First-principles data

## m-Nb$_{12}$O$_{29}$, (001) slab
DFT (r2SCAN) results
remark: on (001), O next to Nb, H to O
activation barrier E$_a$ for H$_2$O(ads) dissociation calculated with the r2SCAN functional: 0.73 eV
r2SCAN activation energy for H$_2$O dissociation from the gas phase: 0.13 eV
E$_{TS}$ for H$_2$O dissociation in r2SCAN: 0.13 eV

## Ta$_2$WAu [P4/mmm], (001) slab
DFT (r2SCAN) results
remark: on the Ta side of (001), O nearest to Ta, H to W
activation barrier E$_a$ for H$_2$O(ads) dissociation calculated with the r2SCAN functional: 0.23 eV
E$_{TS}$ for H$_2$O dissociation in r2SCAN: -0.56 eV

## MnN (manganese mononitride) [P6$_3$/mmc], (10$\bar{1}$0) slab
DFT (r2SCAN) results
remark: on (10−10), O next to Mn, H to Mn and N
activation barrier E$_a$ for H$_2$O(ads) dissociation calculated with the r2SCAN functional: 0.20 eV
E$_{TS}$ for H$_2$O dissociation in r2SCAN: -0.44 eV

## Ba$_3$Sn$_2$RuO$_9$ [P4/mmm], (001) slab
DFT (r2SCAN) results
remark: on the SnO2 side of (001), O next to Sn, H to O and Sn
activation barrier E$_a$ for H$_2$O(ads) dissociation calculated with the r2SCAN functional: 0.06 eV
E$_{TS}$ for H$_2$O dissociation in r2SCAN: -0.78 eV

## Co$_2$MnN$_3$ [Imm2], (010) slab
DFT (r2SCAN) results
remark: on (010), O next to Co, H to N
activation barrier E$_a$ for H$_2$O(ads) dissociation calculated with the r2SCAN functional: 0.31 eV
E$_{TS}$ for H$_2$O dissociation in r2SCAN: -0.64 eV
r2SCAN energy of H$_2$O fragments coadsorbed on neighboring sites: -0.83 eV

## Pd$_{19}$Tl$_5$ [Pmmm], (312) slab
DFT (r2SCAN) results
remark: on (312), next to Pd
activation barrier E$_a$ for H$_2$O(ads) dissociation calculated with the r2SCAN functional: 1.05 eV
r2SCAN activation energy for H$_2$O dissociation from the gas phase: 0.67 eV
r2SCAN energy of H$_2$O fragments coadsorbed on neighboring sites: -0.27 eV
E$_{TS}$ for H$_2$O dissociation in r2SCAN: 0.67 eV

## Pd$_6$AuAl [P4/mmm], (112) slab
DFT (r2SCAN) results
remark: on (112), nearest to Al and Pd
activation barrier E$_a$ for H$_2$O(ads) dissociation calculated with the r2SCAN functional: 0.50 eV
r2SCAN activation energy for H$_2$O dissociation from the gas phase: 0.03 eV
r2SCAN energy of H$_2$O fragments coadsorbed on neighboring sites: -0.94 eV
E$_{TS}$ for H$_2$O dissociation in r2SCAN: 0.03 eV

## CrIr3 [Pm-3m], (111) surface
DFT (r2SCAN) results
remark: on (111), nearest to Cr and Ir
activation barrier E$_a$ for H$_2$O(ads) dissociation calculated with the r2SCAN functional: 0.63 eV
E$_{TS}$ for H$_2$O dissociation in r2SCAN: -0.08 eV
r2SCAN energy of H$_2$O fragments coadsorbed on neighboring sites: -0.83 eV

## Pt$_8$Al [C2/m], (311) slab
DFT (r2SCAN) results
remark: on (311), O next to Al, H to Pt
activation barrier E$_a$ for H$_2$O(ads) dissociation calculated with the r2SCAN functional: 0.47 eV
r2SCAN energy of H$_2$O fragments coadsorbed on neighboring sites: -0.63 eV
E$_{TS}$ for H$_2$O dissociation in r2SCAN: -0.3 eV

## CrFe$_2$Co$_4$Pt$_9$ [P4/mmm], (114) slab
DFT (r2SCAN) results
remark: on (114), O next to Cr, H to Pt
activation barrier E$_a$ for H$_2$O(ads) dissociation calculated with the r2SCAN functional: 0.82 eV
E$_{TS}$ for H$_2$O dissociation in r2SCAN: -0.09 eV

## ScCoPt$_5$Sn [P4/mmm], (112) slab
DFT (r2SCAN) results
remark: on (112), O next to Sc, H to Pt and Sc
activation barrier E$_a$ for H$_2$O(ads) dissociation calculated with the r2SCAN functional: 0.50 eV
E$_{TS}$ for H$_2$O dissociation in r2SCAN: -0.55 eV

## ScNiPd4Pt8 [P-1], (12-1) surface
DFT (r2SCAN) results
remark: on (12−1), O next to Sc, H to Pt and Sc
activation barrier E$_a$ for H$_2$O(ads) dissociation calculated with the r2SCAN functional: 0.35 eV
E$_{TS}$ for H$_2$O dissociation in r2SCAN: -0.69 eV

## Hf$_{11}$Au$_6$N$_6$ [Pmmn], (001) slab
DFT (r2SCAN) results
remark: on (001), next to Au
activation barrier E$_a$ for H$_2$O(ads) dissociation calculated with the r2SCAN functional: 1.56 eV
r2SCAN activation energy for H$_2$O dissociation from the gas phase: 1.19 eV
r2SCAN energy of H$_2$O fragments coadsorbed on neighboring sites: 0.63 eV
E$_{TS}$ for H$_2$O dissociation in r2SCAN: 1.19 eV

## AuTlSb [Pna2$_1$], (010) slab
DFT (r2SCAN) results
remark: on (010), nearest to Au and Tl
activation barrier E$_a$ for H$_2$O(ads) dissociation calculated with the r2SCAN functional: 1.33 eV
r2SCAN activation energy for H$_2$O dissociation from the gas phase: 0.92 eV
r2SCAN energy of H$_2$O fragments coadsorbed on neighboring sites: 0.57 eV
E$_{TS}$ for H$_2$O dissociation in r2SCAN: 0.92 eV

## In31Bi29O [Cm], (001) surface
DFT (r2SCAN) results
remark: on the InBi14 side of (001), O next to In, H to In and O
activation barrier E$_a$ for H$_2$O(ads) dissociation calculated with the r2SCAN functional: 0.22 eV
E$_{TS}$ for H$_2$O dissociation in r2SCAN: -0.33 eV

## Mn8Ir9Au5Al4 [Amm2], (001) surface
DFT (r2SCAN) results
remark: on the first side of (001), next to Au
activation barrier E$_a$ for H$_2$O(ads) dissociation calculated with the r2SCAN functional: 1.57 eV
r2SCAN activation energy for H$_2$O dissociation from the gas phase: 1.33 eV
r2SCAN energy of H$_2$O fragments coadsorbed on neighboring sites: 0.90 eV
E$_{TS}$ for H$_2$O dissociation in r2SCAN: 1.33 eV

## MgRh$_3$Ge$_2$ [Pnma], (001) slab
DFT (r2SCAN) results
remark: on (001), O next to Mg, H to Rh
activation barrier E$_a$ for H$_2$O(ads) dissociation calculated with the r2SCAN functional: 0.62 eV
E$_{TS}$ for H$_2$O dissociation in r2SCAN: -0.14 eV
r2SCAN energy of H$_2$O fragments coadsorbed on neighboring sites: -1.43 eV